| Formula | Symmetry | System | Functional | Remark | Result | observed |
|---|---|---|---|---|---|---|
| C$_6$H$_{12}$S$_2$ | P-1 | under an applied pressure of 1 GPa | GW (G0W0@HSE06) | - | theoretical direct band gap 5.198 eV | - |
| alpha-AgSbS$_2$ | C2/c | initially C2/c | DFT (LDA) | - | theoretical direct band gap 0.953 eV | band gap 1.7 eV (miargyrite) |
| S$_2$As$_2$O$_9$ | P2$_1$/c | under an applied pressure of 0.5 GPa | r2SCAN+D3(BJ)+SOC | - | theoretical direct band gap 4.947 eV | - |
| CSi$_5$ | R32 | -1% (0001) biaxial strain | GFN1-xTB (tight binding) | - | theoretical direct band gap 0.356 eV | - |
| CsLaCdS3 | Cmcm | - | CAM-B3LYP | - | theoretical direct band gap 6.554 eV | - |
| AgS$_2$TaO$_7$ | Cmcm | - | HSE06+D3(BJ) | - | theoretical direct band gap 3.598 eV; median energy of optical transitions 9.296 eV | - |
| NbTaZn$_4$O$_9$ | P3c1 | - | DFT-PBEsol | - | theoretical direct band gap 2.797 eV | - |
| CTe$_2$ | P4$_2$/mnm | - | rVV10 | - | theoretical direct band gap 0.972 eV | - |
| C$_{17}$H$_{13}$F$_3$O$_5$S | P-1 | - | DFT (LDA) | - | theoretical direct band gap 1.708 eV | - |
| Pb$_4$Cd$_2$Se$_3$S$_3$ | P1 | in the unit cell of Cd$_2$Hg$_4$Se$_3$S$_3$ | M06-SX | - | theoretical direct band gap 2.015 eV | - |
| C$_5$H$_4$N$_2$O$_3$S$_2$ | P-1 | under an applied pressure of 0.5 GPa | HSE12s | - | theoretical direct band gap 3.247 eV | - |
| ZnGa2S4 | P-3m1 | - | vdW-DF | - | theoretical direct band gap 0.893 eV | - |
| SnGe$_{11}$ | C222 | -0.5% (010) biaxial strain | hybrid DFT (HSE06) | - | theoretical direct band gap 0.466 eV | - |
| Mo4S6TeSe | P1 | - | r2SCAN+D3(BJ) | - | theoretical direct band gap 1.555 eV | - |
| Sn$_3$Mg$_4$GeAs$_8$ | P1 | +2% [001] uniaxial strain, lateral dimensions fixed | hybrid DFT (HSE06) | - | theoretical direct band gap 1.277 eV; strain-induced change in total energy 2.729 meV/atom; stress along the uniaxial loading direction (positive for tension) 1.722 GPa | - |
| PtSnO$_4$ | Cmmm | biaxially strained by +1.5% in the (100) plane, cell otherwise fixed | HSEsol | - | theoretical direct band gap 1.409 eV; strain-induced change in total energy 10.44 meV/atom; half-trace of the in-plane stress tensor (compression negative) 9.604 GPa | - |
| In$_2$Y$_2$SeS$_5$ | Cm | - | DFT (LDA) | - | theoretical direct band gap 0.433 eV | - |
| Cu$_3$AsS$_3$Se | Cm | - | hybrid DFT (HSE06) | doubtful | theoretical direct band gap 0.680 eV | - |
| Nb$_3$TeI$_7$ | P3m1 | - | HSE06+D3(BJ) | - | theoretical direct band gap 1.202 eV | - |
| GeSiCSn | I2$_1$2$_1$2$_1$ | - | HSEsol | - | theoretical direct band gap 1.356 eV | - |
| AlCsAsH | P3m1 | - | evGW@r2SCAN | - | theoretical direct band gap 3.517 eV | - |
| Zn5STe4 | I-4 | - | GW (G0W0@r2SCAN) | - | theoretical direct band gap 2.466 eV; median energy of optical transitions 5.674 eV | - |
| hexagonal La$_2$O$_2$S | P-3m1 | -3% [1-100] uniaxial strain | DFT (r2SCAN) | - | theoretical direct band gap 3.462 eV | - |
| HfSn$_3$SSe$_7$ | Cm | - | evGW0@r2SCAN | - | theoretical direct band gap 1.158 eV | - |